Simulation summary

ZnCu2SiTeSe3 (Cm), (010) surface plane
functional: DFT-r2SCAN
remark: on (010), next to Cu
r²SCAN barrier height ΔE‡ for dissociating adsorbed CH4: 1.33 eV
activation barrier Ea for dissociative adsorption of CH4(g) calculated with the r2SCAN functional: 1.22 eV
DFT-r2SCAN transition-state energy for bond cleavage in CH4: 1.22 eV

Al12Ir2Ni9CoLa12 (Pm), (10-1) surface plane
functional: DFT-r2SCAN
remark: on the La3CoNi2 side of (10−1), C next to Co and La, H to Co
r²SCAN barrier height ΔE‡ for dissociating adsorbed CH4: 0.42 eV
activation barrier Ea for dissociative adsorption of CH4(g) calculated with the r2SCAN functional: 0.27 eV
DFT-r2SCAN transition-state energy for bond cleavage in CH4: 0.27 eV